Computed values

[MACE-MPA-0 (machine-learned potential)] NbMo7 [Im-3m]: incompressibility = 297 GPa
[DFT (PBEsol)] K2TiRuO6 [Fm-3m]: incompressibility = 179 GPa